formula, symmetry, system, theory, remark, electron affinity [eV]
In3Al2NP4, Cm, "(010) surface, 3.9 Å film", r²SCAN+rVV10, -, 3.5
barium zinc oxide, Pna21, "(010)-oriented surface, 11.0 Å thick film", HSE12, -, 1.0
orthorhombic perovskite calcium titanium oxide, -, "(001)-oriented surface, 10.7 Å thick film", PBEsol, -, 3.5
Cr2 Ga1 Se8 V2, Imm2, "(110)-oriented surface, 15.1 Å thick film", HSE06, doubtful: this k-mesh is coarse for a metal, 4.9
Ca2CdO3, Immm, "(001) surface, 5.0 Å film", PBEsol, -, 2.2
LiSeAsS, Cm, "(010) surface, 10.6 Å film", TASK, -, 3.9
Ba1 Cl4 Zn1, Pbcn, "(001)-oriented surface, 3.4 Å thick film", r²SCAN+D4, -, 2.3
Al2 Ga1 P3, P31m, "(10-10)-oriented surface, 5.8 Å thick film", r2SCAN, -, 4.4
As2 Ca1, P21/m, "(010)-oriented surface, 5.7 Å thick film", HSE06, -, 3.7
Cr1 F8 Sc2, C2/m, "(110)-oriented surface, 10.2 Å thick film", r²SCAN+rVV10, -, 4.1
I2 S2 Zr1, P-1, "ultrathin sheet, N = 2 layers", r²SCAN+D3(BJ), -, 4.6
Ag2 Ge1 Hg1 S1 Se3, Cm, "(010)-oriented surface, 8.3 Å thick film", WC, -, 4.4
Cl6 Cs2 Th1, Fm-3m, "(111)-oriented surface, 12.3 Å thick film", TASK, -, 1.7
Al2 O6 Pb1 Zr1, P-3m1, "(11-20)-oriented surface, 5.2 Å thick film", WC, -, 3.1
Br4 I2 Rb2 Te1, I4/m, "(101)-oriented surface, 12.7 Å thick film", PBEsol, -, 4.1
Al2 In3 P1 Sb4, Cm, "(010)-oriented surface, 8.8 Å thick film", LDA, -, 4.0